Calculated properties

- α-cristobalite SiO2(101) with a single-silanol density of 4.9 nm⁻², band of the antisymmetric C-H stretch of CH3 bonded to N (the 2nd highest in wavenumber of 3 such; 3 modes per cell) at the reacting site after the step Hf-O-H* + SiH(NMe2)3 → Hf-O-SiH(NMe2)2* + HNMe2 (earlier: HfCl4 binds at O-H and loses Cl as HCl, then H2O replaces the grafted group's Cl with OH, releasing HCl (three times)), simulation cell of 1.6 nm²: r²SCAN+rVV10 (remark: such values missed their lab check in r2SCAN+rVV10; the product may have lower forms) harmonic wavenumber (intensity-weighted mean) 3053 cm-1, anharmonic wavenumber (Morse estimate) 2922 cm-1, harmonic wavenumber with D in place of H 2261 cm-1